DFT results

Crystal & Space group & Case & Method & Result \\
\hline
BiSbTe3 & R3m & sheet, 3 layers & PBE+D3(BJ) & orientationally averaged effective hole mass (harmonic average) 0.365 m0 \\
Os$_{4}$Cd$_{3}$Si$_{3}$(100) slab & C2/m, monoclinic & film thickness 14.0 Å & PET-MAD-S 1.6 (machine-learned potential) & surface energy σ 1.29 J/m² \\
Pb2LaPO6 & Fm-3m & - & revPBE & conduction-band effective mass 0.33 m0 \\
BaPbTi$_{2}$O$_{6}$ & Imm2, orthorhombic & point defect $\mathrm{Fe_{Ti}}$, x_Fe = 12.5% & PBE & cell parameter a 5.765 Å; length of lattice vector b 7.835 Å; unit-cell parameter c 5.865 Å; average of the 4 shortest interatomic distances from the doping site 1.860 Å; per-atom volume change ΔV/V$_{0}$ -0.209 % \\